We ran r²SCAN+U on monoclinic Sr2CeCrO6 (P21/c, #14) and found that its average electron effective mass is 13.00 m_e.

When FrCmTe2 (P63/mmc) is calculated with r²SCAN+rVV10, the average electron effective mass is 0.54 m_e.

When GaCrTaO6 (P42nm) is calculated with r²SCAN+U, the average electron effective mass is 6.50 m_e.

When tetragonal Sn2GeSi (I-42d, #122) is calculated with r²SCAN, the average electron effective mass is 0.03 m_e.